Calculated properties

With r2SCAN meta-GGA, we obtain for GeSb₂S₄ [No. 160] (remark: doubtful: it includes the strain energy of another functional's geometry) a formation energy of -0.2 eV per atom. With PET-OMat-S (machine-learned potential), we obtain for a two-dimensional (2D) nanosheet of WVTe₄ a mean in-plane Young's modulus of the sheet of 65.15 N/m.